W3Ru (space group Pm-3m) by SevenNet-l3i5 (machine-learned potential) → ΔHf 0.2 eV per atom
HfRuFe4 (space group F-43m) by PBEsol → ΔHf -0.1 eV per atom
Pb3Ge2Si (space group P3m1) by PBEsol → ΔHf 0.3 eV per atom
BaHfN2 (space group P4/nmm) by GAM → ΔHf -0.8 eV per atom
YNiHgGe2 (space group I-4m2) by SCAN → ΔHf -0.4 eV per atom
SrSnO2 (space group Pmmn) by r²SCAN+D3(BJ) (remark: doubtful: it includes the strain energy of another functional's geometry) → ΔHf -2.2 eV per atom
Ta2MoN3 (space group R32) by LDA → ΔHf -1.5 eV per atom
Ba2PbV6O18 (space group C222) by WC (remark: doubtful: it includes the strain energy of another functional's geometry) → ΔHf -2.4 eV per atom
RbRhSe2 (space group R-3m) by vdW-DF3-opt2 → ΔHf -0.7 eV per atom
La4Sb2S3 (space group P-3m1) by HSE06+D3(BJ) → ΔHf -1.9 eV per atom
Zn2InGa3O8 (space group R-3m) by r²SCAN+D3(BJ)-ATM → ΔHf -1.9 eV per atom
W2TaVC4 (space group R-3m) by HSE06 → ΔHf -0.2 eV per atom